Calculated properties

When Ir8Te5S7 (P1) is calculated with optB88-vdW (remark: doubtful: it includes the strain energy of another functional's geometry), the enthalpy of mixing ΔH_mix from the Pbcn end members Ir2S3 and Ir2Te3 is 164.7 meV per atom.